* dried a-SiO2 with strained, exposed Si atoms and 1.4 free OH groups per nm², surface O atom (bonded to Si, and to C of the adsorbate; 1.8 Å below the adsorbate-free surface's top heavy atom) beside reacted CO (inserted into a surface Si-O bond), surface concentration Γ = 0.69 nm⁻²: r²SCAN on r²SCAN+rVV10 geometries (remark: one small patch, and a learned potential made the glass; the surface is metastable, as it has a lower form; other products may be lower) O Bader charge (ground state) -1.39 e, net Bader charge of the core-ionized oxygen atom, core-hole charge included -0.80 e
* amorphous Al2O3 with 7.2 OH per nm², surface O atom (bonded to 3 Al; accepting an H bond from O; 2.9 Å below the adsorbate-free surface's top heavy atom) beside intact adsorbed AlHMe2, coverage 0.90 per nm²: r²SCAN on r²SCAN+rVV10 geometries (remark: one small patch, and a learned potential made the glass; the surface is metastable, as it has a lower form; a bond of the surface opens) O Bader charge (ground state) -1.64 e, net Bader charge of the core-ionized oxygen atom, core-hole charge included -0.94 e
* bare (001) surface of monoclinic HfO2, O atom (bonded to H and C, and to Hf of the surface; donating an H bond to O) of intact adsorbed acetylacetone (enol), surface concentration Γ = 0.95 nm⁻²: r²SCAN on r²SCAN+rVV10 geometries (remark: the surface is metastable, as it has a lower form; at best metastable, as a reacted form is lower; a bond of the surface opens) O Bader charge (ground state) -1.19 e, net Bader charge of the core-ionized oxygen atom, core-hole charge included -0.77 e, increase in the adsorbate's Bader electron population with the core hole (an overestimate of the charge transfer) 0.24